Calculated properties

Within r2SCAN+rVV10, the beryllium indium iodide BeIn2I4 [P2_1] is found to have an In 5s electron count per atom (filled states) of 1.9, an indium 5s band centre (filled states only, valence band top at zero) of -2.79 eV, an In 5p electron count per atom (filled states) of 0.9, an I 5p electron count per atom (filled states) of 5.1 and an iodine 5p band centre (filled states only, valence band top at zero) of -2.22 eV.

VCoPd6 [P4/mmm] was studied in r2SCAN meta-GGA, where its V 3d electron count per atom (filled states) equals 3.7, its centre of gravity of the occupied V 3d states with respect to the Fermi energy equals -2.10 eV, its Co 3d electron count per atom (filled states) equals 7.5, its centre of gravity of the occupied Co 3d states with respect to the Fermi energy equals -2.55 eV, its Pd 4d electron count per atom (filled states) equals 9.3 and its centre of gravity of the occupied Pd 4d states with respect to the Fermi energy equals -2.96 eV.

Within r2SCAN+rVV10, CsAlP2Se3S4 [C2] is found to have a Cs 5p electron count per atom (filled states) of 6.0, a cesium 5p band centre (filled states only, valence band top at zero) of -7.45 eV, an Al 3p electron count per atom (filled states) of 1.7, a P 3p electron count per atom (filled states) of 2.9, a Se 4p electron count per atom (filled states) of 4.4 and a selenium 4p band centre (filled states only, valence band top at zero) of -2.05 eV.

Within r2SCAN meta-GGA, CaMg11Al intermetallic [C2/m] is found to have an Al 3p electron count per atom (filled states) of 3.8 and a centre of gravity of the occupied Al 3p states with respect to the Fermi energy of -2.52 eV.